[r2SCAN+SOC] Ti3Mo2 [R-3m], (0001) surface, 9.1 Å film: density of states within about 0.2 eV of the Fermi energy = 1.271 states/eV per atom
[DFT (r2SCAN)] V2Pt3 [I4/mmm], neutral antisite platinum on the vanadium sublattice (Pt_V), 25-atom cell, Pt-rich: formation energy = -0.42 eV